DFT-r2SCAN predicts that HfYSi (No. 129) has a saturation magnetisation μ_0M_s of 0.007 T and a spin polarisation P(EF) of -19 %.

r²SCAN+rVV10 gives Y2Ti2O5Te2 (I4/mmm) a number of 4d electrons per yttrium atom in filled states of 1.6, a centre of gravity of the occupied Y 4d states with respect to the Fermi energy of -3.84 eV, a number of 3d electrons per titanium atom in filled states of 2.0, a centre of gravity of the occupied Ti 3d states with respect to the Fermi energy of -5.99 eV, a number of 2p electrons per oxygen atom in filled states of 4.9 and a centre of gravity of the occupied O 2p states with respect to the Fermi energy of -5.35 eV.

DFT-r2SCAN predicts that Ru2GdP2 (No. 139) has a L* of 74, a CIELAB a* of 1, a color parameter b* of 3 and a C* of 3.

DFT-r2SCAN predicts that Ir2Zr2Ca (No. 139) has a PDOS(EF) of calcium 3d orbitals per eV per atom of Ca of 0.39, a PDOS(EF) of zirconium 4d orbitals per eV per atom of Zr of 0.97 and a PDOS(EF) of iridium 5d orbitals per eV per atom of Ir of 0.21.

DFT-HSE06 gives MnNi3Se6 (No. 146) a calculated Eg of 0.0 eV.

DFT-r2SCAN gives Zr3Ni8Cu (R3m) a N(EF) of 0.73 per eV per atom.

DFT-r2SCAN predicts that Pd4CaSi12 (No. 204) has an avg. Bader charge (Ca) of 1.44 e, an avg. Bader charge (Pd) of -1.12 e and an avg. Bader charge (Si) of 0.25 e.

r²SCAN+rVV10 predicts that BiCa2F (No. 14) has a convex hull distance ΔE_hull of 18 meV atom⁻¹, an E_coh of 4.23 eV atom⁻¹, a volumetric mass density of 4.93 g/cm³ and an E_form (SOC) of -2.251 eV atom⁻¹.

DFT-r2SCAN gives Sn3GaIn4Ba2 (No. 115) a number of 5p electrons per tin atom in filled states of 2.9 and a centre of gravity of the occupied Sn 5p states with respect to the Fermi energy of -3.00 eV.

r²SCAN+U gives CoV3P6O24 (No. 1) a stiffness matrix element C11 of 131 GPa, a stiffness matrix element C12 of 11.1 GPa, a stiffness matrix element C13 of 46.4 GPa, a stiffness matrix element C22 of 130 GPa, a stiffness matrix element C23 of 45.3 GPa and a stiffness matrix element C33 of 91.1 GPa.

DFT-r2SCAN gives ZrHf2Sb (No. 63) a volume per atom of 23 Å^3/atom.

r²SCAN+rVV10 gives ZnErCsTe3 (No. 63) a conduction-band effective mass of 0.50 m_e.